vdW-DF-cx gives CrSe2V (space group P-3m1, no. 164) (remark: not the ground state) a density of states within about 0.2 eV of the Fermi level of 0.924 states/eV per atom, a mean Fermi velocity of 2.436 10⁵ m/s, a spin polarisation near the Fermi level of 51.41 % and a largest spin moment on one atom of 3.037 μB.
r²SCAN+rVV10 gives AgCa (space group Cmcm, no. 63) a density of states within about 0.2 eV of the Fermi level of 0.552 states/eV per atom and a mean Fermi velocity of 5.714 10⁵ m/s.
PBE+D3(BJ) gives a sheet of Pt2STe (space group R3m, no. 160) (1 layer) a density of states within about 0.2 eV of the Fermi level of 0.570 states/eV per atom.
WC gives a (001) film of calcium monosilicide (about 8 Å thick) a density of states within about 0.2 eV of the Fermi level of 0.495 states/eV per atom.
r2SCAN gives CNbTa(11-20) (space group P3m1, no. 156) (7.8 Å film) a density of states within about 0.2 eV of the Fermi level of 0.554 states/eV per atom.
PBE gives L10 GaTi(110) (space group P4/mmm, no. 123) (9.8 Å film) a density of states within about 0.2 eV of the Fermi level of 0.816 states/eV per atom.
PBEsol predicts that the (100) surface of MnP-type PdSi (space group Pnma) (5.6 Å film) has a density of states within about 0.2 eV of the Fermi level of 0.440 states/eV per atom.
PBE predicts that the (001) surface of FeSb2 (space group Pnnm) (6.2 Å film) (remark: doubtful) has a density of states within about 0.2 eV of the Fermi level of 0.902 states/eV per atom.
PBEsol predicts that Al2Ga(100) (space group C2/m, no. 12) (7.0 Å film) (remark: doubtful) has a density of states within about 0.2 eV of the Fermi level of 0.361 states/eV per atom.
PBE gives a (110) film of AuMg (about 9 Å thick, with Y for the outermost Mg) a density of states within about 0.2 eV of the Fermi level of 0.558 states/eV per atom.
r2SCAN predicts that CGeSiSn (space group P3m1, no. 156) has a density of states within about 0.2 eV of the Fermi level of 0.046 states/eV per atom.
PBE predicts that the (001) surface of MnP-type MoAs (space group Pnma) (9.6 Å film) has a density of states within about 0.2 eV of the Fermi level of 0.845 states/eV per atom.